First-principles data

Formula	Symmetry	System	Theory	Cleavage energy [J/m²]
1T-stannic sulfide	-	free-standing 2D crystal, N = 4 layers	PET-MAD-S 1.6+D3(BJ) (machine-learned potential)	0.30
InGaSeTe	No. 160	free-standing 2D crystal, N = 4 layers	PBE+D3(BJ)	0.34
boron monoarsenide	No. 194	free-standing 2D crystal, N = 3 layers	r2SCAN+rVV10	0.34
HfSeTe	P3m1	sheet, 3 layers	PBE+D3(BJ)	0.48